First-principles data

r²SCAN on r²SCAN+rVV10 geometries predicts that intact adsorbed TaCl5 on amorphous Si3N4 surface with 4.3 NH2 and 4.3 NH groups per nm² (adsorbed at a surface density of 0.86 × 10¹⁴ per cm²) (remark: one small patch, and a learned potential made the glass; the surface is metastable, as it has a lower form; a bond of the surface opens) has a shift of the vacuum level by the adsorbate (relative to the adsorbate-free surface) of 1.87 eV.

r²SCAN on r²SCAN+rVV10 geometries gives intact adsorbed AlMe2Cl on α-quartz SiO2(0001) with 9.7 geminal silanols per nm² (coverage 0.70 per nm²) a shift of the vacuum level by the adsorbate (relative to the adsorbate-free surface) of 0.38 eV.

r²SCAN on r²SCAN+rVV10 geometries predicts that intact adsorbed MoF6 on am-Al2O3 with a surface OH concentration of 7.2 per nm² (adsorbed at a surface density of 0.90 × 10¹⁴ per cm²) (remark: one small patch, and a learned potential made the glass; the surface is metastable, as it has a lower form; includes a rearrangement of the slab; at best metastable, as a reacted form is lower; a bond of the surface opens) has a shift of the vacuum level by the adsorbate (relative to the adsorbate-free surface) of 0.63 eV.

r²SCAN on r²SCAN+rVV10 geometries predicts that reacted AlMe2(OiPr) (split into C4H10AlO (on Si) and CH3 (on Si)) on bare Si(100), with buckled dimers (p(2×2)) (coverage 0.85 per nm²) (remark: other products may be lower) has a shift of the vacuum level by the adsorbate (relative to the adsorbate-free surface) of -1.23 eV.

r²SCAN on r²SCAN+rVV10 geometries gives intact adsorbed NEt3 on amorphous HfO2 with 6.7 OH per nm² (coverage 0.84 per nm²) (remark: one small patch, and a learned potential made the glass) a shift of the vacuum level by the adsorbate (relative to the adsorbate-free surface) of -0.34 eV.